DFT results

Compound; Space group; System; Functional; Remark; Result
Mn5Ga2N; Cmmm; -; DFT (r2SCAN); -; "largest local moment 3.57 μ_B; μ0M 0.40 T; absolute value of the spin polarization at EF 2 %; energy advantage of parallel spin alignment over the best alternative arrangement -117.1 meV per magnetic atom"
tetragonal AgZnAuSiS4; I-4; (103) face; r2SCAN+rVV10; -; E_surf 0.52 J m⁻²
cubic MgIrAl2; Fm-3m; (110) face; learned potential, on a structure that it relaxed and DFT didn't; -; E_ads of CO (MLIP energy and geometry, no DFT relaxation) -1.22 eV
cubic ordered Sr0.25Ca0.75O; Pm-3m; -; HSEsol; -; theoretical band-gap energy 4.88 eV
Ti24Ge5N21; R3m; -; DFT (r2SCAN); -; theoretical band-gap energy 0.00 eV
orthorhombic Y7In3N2; Cmmm; -; DFT (r2SCAN); -; "crystal density 5.93 g/cc; E_hull (compound itself excluded from the hull) 39 meV atom⁻¹; cohesive energy per atom 4.85 eV atom⁻¹; total density of states (TDOS) at EF 0.39 per eV per atom"
hexagonal ordered MoTe1.5S0.5; P-6m2; -; r2SCAN+rVV10; -; total magnetic moment per atom 0.00 Bohr magnetons per atom
tetragonal CaLa2Co2ThO8; P4/mmm; (101) face; DFT (r2SCAN); -; E_surf 1.01 J m⁻²
trigonal Pt3Ga5Ge; P3m1; (0001) face; RPBE; -; ΔE_CO* (RPBE) -0.40 eV
monoclinic CaPbBi2Mn4Al2O16; Pm; -; r2SCAN+rVV10; -; "E_exf 41.5 meV/Å^2; exfoliation energy without dispersion correction 20.3 meV/Å^2"
orthorhombic Sn(CN2)2; Pbcn; -; r2SCAN+rVV10; -; total magnetic moment per atom 0.00 Bohr magnetons per atom
trigonal HfGeSb6Te12; P3m1; -; r2SCAN+rVV10; -; "crystal density 6.31 g/cc; E_hull (compound itself excluded from the hull) 21 meV atom⁻¹; cohesive energy per atom 3.11 eV atom⁻¹"
Sc10C3O8; P-1; -; DFT (r2SCAN); -; "crystal density 4.09 g/cc; E_hull (compound itself excluded from the hull) 18 meV atom⁻¹; cohesive energy per atom 6.86 eV atom⁻¹; total density of states (TDOS) at EF 0.18 per eV per atom"
hexagonal CaHg2O2; P63/mmc; -; hybrid DFT (HSE06); -; theoretical band-gap energy 2.22 eV
rhombohedral KTh2Ga2Ge2N2; R-3m; -; r2SCAN+rVV10; -; "crystal density 6.93 g/cc; E_hull (compound itself excluded from the hull) -2 meV atom⁻¹; cohesive energy per atom 5.14 eV atom⁻¹; total density of states (TDOS) at EF 0.34 per eV per atom"
monoclinic CaPdO3; P21/m; -; DFT (r2SCAN); -; total magnetic moment per atom 0.00 Bohr magnetons per atom
orthorhombic Mg2Pt5; Ibam; (130) face; PET-MAD, on structures that it relaxed and DFT didn't; on (130), O next to Mg and Pt, H to Pt; MLIP energy of adjacent coadsorbed H2O fragments (MLIP-relaxed structures) -1.17 eV
Cd3Zn7Al4Se15; P1; neutral Cd vacancy; DFT (r2SCAN); -; M_tot(with vacancy) − M_tot(pristine) 0.00 μ_B
Na2MgGeTe4; I-42m; -; r2SCAN+rVV10; -; mean atomic volume 35.4 A^3/atom
cubic Ca6Mg23; Fm-3m; -; DFT (PBEsol); -; "rigidity modulus 18 GPa; modulus of elasticity 45 GPa"
Cs3Sc8S12; P2/m; (001) surface; DFT (r2SCAN); -; E_vac − EF 2.15 eV
orthorhombic Y3ScO6; Ibca; (111) face; DFT (r2SCAN); -; "CBM depth below vacuum (semi-local functional) 1.54 eV; depth of the valence band maximum below the vacuum level in semilocal DFT 6.26 eV"
monoclinic AgGa11O12F12; C2; -; hybrid DFT (HSE06); -; theoretical smallest valence-to-conduction band separation at the same k-point 2.42 eV
trigonal Sr6Cr2Ge3WO18; P-3m1; ion: H, by: interstitial, directions: 1; a search for hops corrected in HSE06 (with a learned potential, which alone relaxed some or all structures); -; hydrogen interstitial migration energy along the most favorable pathway (HSE06) 0.3 eV